{"compound": "ZrSnO4", "space_group": "Pmmm", "method": "r2SCAN50", "remark": "doubtful: it includes the strain energy of another functional's geometry", "ΔE relative to the I41md configuration [meV per atom]": -21.23}